Calculated properties

When InNaSe$_{2}$ (space group No. 164) (-1% biaxial strain in the (0001) plane) is calculated with r2SCAN meta-GGA, the strain energy is 1.806 meV per atom and the ⟨σ$_{∥}$⟩ (tension positive) is -1.214 GPa.

When diarsenic triselenide (space group No. 12) (+1.5% uniaxial strain along [100]) is calculated with r2SCAN+D3(BJ), the strain energy is 0.532 meV per atom and the stress along the uniaxial loading direction (positive for tension) is 0.484 GPa.